When the reactant complex of the gas-phase abstraction Ru(cymene)(chd) + OH → Ru(cyclo[CH2CHCHCHCHCH])(cymene) + H2O (doublet; chd: 1,3-cyclohexadiene, cymene: p-cymene) is calculated with PW6B95-D3(BJ)//ωB97X-D3(BJ) (remark: not checked against measurements), the enthalpy relative to the separated reactants at 298 K is -143.8 kJ/mol.
We ran r²SCAN on hafnium at the indium position complexed with interstitial oxygen (Hf(In)–O(i)) in InGaZnO4 (P2/m) (cation-ordered structure, In site coordinated by 6 O, average distance 2.19 Å, total magnetic moment 0 μB for q = +1 and 1 μB for q = 0, metastable configuration for q = +1) (remark: a lower electronic state was found; one charge is never the lowest (negative U); from an extrapolated curve; such barriers missed their lab check, and real ones can be far lower) and found that its electron capture barrier from Marcus theory (initial charge state +1) is 0.34 eV and its Marcus-theory energy barrier to hole capture, initial charge 0 is 0.12 eV.
When F diffusion into the Al/Rh-terminated RhAl(110) surface (the most weakly bound atom of an adsorbed layer of 10.6 F atoms/nm² (8 per cell), with the others left on the surface, from its most stable site on the surface to that 2.15 to 4.3 Å deep) is calculated with BEEF-vdW + harmonic transition-state theory on rescaled rev-vdW-DF2 geometries and vibrations (remark: not checked against measurements; the layer reconstructs the surface, and other reconstructions may be lower; metastable, as a structure with another adatom moved lies lower), the log₁₀(k/s⁻¹) at 200 °C is -33.1, the log₁₀(k/s⁻¹) at 300 °C is -25.2 and the log₁₀(k/s⁻¹) at 400 °C is -19.7.
When the etch step (*O)SiCl3 + HF(g) → *OH + SiCl3F(g) (HF breaking the last Si-O back bond; once the site has reacted with 2 HCl) on low-cristobalite SiO2(101) surface with 4.9 Cl per 100 Å² (1.63 nm² supercell) is calculated with transition-state theory on HSE06-D3(BJ)//r²SCAN+rVV10 with a ωB97M-V cluster correction (remark: r2SCAN+rVV10 missed its lab check on barriers), the base-10 logarithm of the reaction rate in s⁻¹ per unoccupied site, starting from the gaseous reactant at 1 Torr and 25 °C is -8.3, the base-10 logarithm of the reaction rate in s⁻¹ per unoccupied site, starting from the gaseous reactant at 1 Torr and 250 °C is -3.8, the base-10 logarithm of the reaction rate in s⁻¹ per unoccupied site, starting from the gaseous reactant at 1 Torr and 600 °C is -1.4, the log base 10 of the per-second reaction rate constant of the adsorbed species at 25 °C is -1.5 and the log base 10 of the per-second reaction rate constant of the adsorbed species at 250 °C is 4.5.
When the reaction TiI4(g) + 2 SiHCl3(g) + 2 H2(g) → TiSi(s) + SiCl4(g) + 2 HCl(g) + 4 HI(g) is calculated with r²SCAN+rVV10//rev-vdW-DF2 (remark: this method missed its lab check, putting depositions too far uphill), the ΔEel for the reaction is 4.69 eV, the ΔrG at 200 °C, pi = 1 bar for every gas is 3.36 eV, the ΔrG at 300 °C, pi = 1 bar for every gas is 3.11 eV and the ΔrG at 400 °C, pi = 1 bar for every gas is 2.86 eV.
We ran rev-vdW-DF2//r²SCAN+rVV10 on the etch step *Co + *F → CoF(g) (the Co is an adatom, and takes F from the terrace) on Co(0001) bearing 1.2 terrace F per nm² (surface unit cell of 0.84 nm²) (remark: not checked against measurements) and found that its reaction energy with the adsorbed products as the final state is 0.00 eV.
When the aqueous cleavage of the Zr-O bond of Zr(OH)3-OZr(OH)3 (a cluster model of ZrO2) by OH⁻ (4 further explicit waters, etchant at 1 mol/L, hydrolysis) is calculated with PBE0-D3(BJ)/SMD//B3LYP-D4 (remark: this method missed its lab check; the metal has fewer neighbors than in many solids, so may react far more easily than its film; the metal may hold too few waters; ωB97M-V's barriers on metals are below measured ones; forms with a further bridge, which can be much lower, were left out), the free energy of activation ΔG_act (25 °C, max. rise from reactants or any prior minimum) is 36.8 kJ/mol and the common logarithm of the transition-state theory (TST) rate per bond per second in 1 molar etchant at 25 °C is 6.3.
When substitutional selenium (SeC) in C (Fd-3m) (charge +1, spin 1/2, about Cs symmetry, nucleus: C with 4 C at 1.54 to 1.57 Å, 2.95 Å from the atom with the most spin, mean of 2 alike) is calculated with r²SCAN on HSE06 geometries, the Voronoi spin population of the atom is 0.013 electrons.
We ran CCSD(T)//ωB97X-D3(BJ) on the gas-phase dissociative ionization e⁻ + WCp(NO) → W(NO)⁺ + Cp + 2 e⁻ (remark: not checked against measurements; some of this molecule's thresholds have a large triples correction; a ground state's spin is unsure) and found that its Eth (thermochemical, 0 K) is 12.39 eV.
When a bilayer of HfSSe (Se-Hf-S from the bottom) on HfSSe (S-Hf-Se from the bottom) in AbC AbC stacking (stacking notation starts at the bottom, capitals mark anions) is calculated with rev-vdW-DF2 (remark: not checked against measurements; sensitive to the choice of valence shells), the interlayer separation measured between the facing planes of atoms is 3.022 Å.
When an N atom (in C4H12N2Zr; bonded to 2 C and Zr) of the adsorbed product of the step O-H* + O-Zr(NMe2)3* → (O)2Zr(NMe2)2* + HNMe2 (earlier: Zr(NMe2)4 binds at O-H and loses NMe2 as HNMe2) on OH-terminated m-HfO2(-111) (terminal OH: 2.3 nm⁻², bridging OH: 2.3 nm⁻²) (0.76 nm⁻² coverage) is calculated with r²SCAN on r²SCAN+rVV10 geometries (remark: the product may have lower forms), the N Bader charge (ground state) is -1.31 e, the N Bader charge (core-hole state, incl. hole charge) is -1.20 e and the Bader electron gain ΔN of the adsorbate in response to core ionization (overestimates the transferred charge) is 0.23.
We ran LAK on r²SCAN geometries on an O atom (bonded to 2 In and 2 Zn; 3.06 Å from the defect) at interstitial H (charge +1; as a hydroxyl; nearest metals Zn at 2.3 Å, Zn at 2.4 Å, In at 2.5 Å, In at 2.7 Å and Zn at 2.9 Å) in amorphous In-Zn oxide (In:Zn = 1:5) (remark: such values missed their lab check; a learned potential made the glass) and found that its ¹⁷O quadrupolar coupling constant C_Q is 3.79 MHz.